[DFT (PBEsol)] diffusion of the pair of substitutional Cu and a vacancy on Co sites in bulk fluorite CoSi2 (remark: not checked against measurements): migration energy = 2.73 eV
[HSE06 ΔSCF on r²SCAN+rVV10 geometries] a-SiO2 (4.1 F/nm²), C atom (bonded to 2 H, N and C; C-N 1.51 Å, C-C 1.52 Å) of intact adsorbed Hf(NEt2)4, areal coverage of 0.69 per square nanometer (remark: not checked against measurements; one small patch, and a learned potential made the glass; the surface is metastable, as it has a lower form): core-level C 1s binding-energy shift (relative to C bonded to 2 H, N and C in gaseous Hf(NEt2)4, a mean over 8 such atoms) = 1.11 eV
[B3LYP-D4/C-PCM] intermediate in the aqueous cleavage of the Si-Si bond of SiH(SiH3)F-SiH3 (a cluster model of silicon) by acid hydrolysis with H3O⁺, 3 further explicit waters, etchant at 1 mol/L, associative path; at this point: adduct: d(Si–Si) for the bond to the leaving group = 2.346 Å, silicon–oxygen distance in the new bond = 2.341 Å, entering group–reaction centre–leaving group bond angle = 81 °
[DD-PBE0 on HSE06 geometries] 4H-SiC, pair made of Mg incorporated on the Si sublattice and antisite C on the Si sublattice (Mg_Si–C_Si), 4H polytype, charge 0, spin 1, on the hexagonal site of Si and the quasi-cubic site of Si, about C1 symmetry, nucleus: Si with 4 C at 1.86 to 1.89 Å, 1.86 Å from the atom with the most spin (remark: the ground state is unsure; the isotropic part lacks core polarization): A_iso(²⁹Si) = 15.0 MHz, axial component b of the ²⁹Si hyperfine tensor (A∥ = a + 2b) = 0.31 MHz
[optB88-vdW//rev-vdW-DF2] CH3OH(a) → CH3(a) + OH(a) on Ir(111) precovered with 2.9 × 10¹⁴ CH2CHCH2/cm², surface cell area 1.03 nm² (remark: not checked against measurements): reaction energy with each species adsorbed separately = -0.11 eV
[PBEsol on r²SCAN geometries] interstitial Co in Si-rich a-SiN:H (13 at.% H), ground-state site in each structural model, averaged over models (remark: not checked against measurements; the glass is a bond-switching model; this method may prefer other sites): (+/-) level relative to the valence band maximum = 0.92 eV
[r2SCAN meta-GGA] monoclinic ZrO2, Cd incorporated on the Zr sublattice (Cd_Zr), total magnetization (μB): 1 for q = -1, 0 for q = -2 (remark: one charge is never the lowest (negative U)): mass-weighted atomic displacement between the relaxed -1 and -2 charge states = 2.11 amu^½ Å, max. atomic displacement, -1/-2 = 0.20 Å
[HSE06 hybrid DFT] defect complex of an oxygen vacancy and an added nitrogen atom near the a-HfO2/a-InGaZn4O7 heterointerface, depth in a-InGaZn4O7 = 2.7 Å, relative to interface 1 (remark: one site in one model; includes a wider rearrangement of the stack; a lower state of another sort isn't counted; a lower structure may be missing; the passivant doesn't stay bonded at the defect; an unsure charge correction; its depth differs with its charge; not checked against measurements): passivation reaction energy referenced to N2 molecules, with the Fermi level at mid-gap of amorphous InGaZn4O7 (negative = exothermic) = -0.31 eV, DFT reaction energy of NH3 passivation with 3/2 H2 by-product, E_F at mid-gap in amorphous InGaZn4O7 (negative values exothermic) = 0.81 eV